Simulation summary

3C-carborundum [F-43m], hydrogen interstitial, 3C polytype, charge 0, spin 1/2, about Cs symmetry, nucleus: C with 1 H at 1.08 Å and 3 Si at 1.87 Å, 2.74 Å from the atom with the most spin | r2SCAN on HSE06 geometries (remark: this charge is never the stable one; the cell is far too small for this state; in a test radical the isotropic part was over 25% off the all-electron value) | isotropic ¹³C hyperfine coupling constant 41.6 MHz | b(¹³C) (where A∥ = a + 2b) 1.39 MHz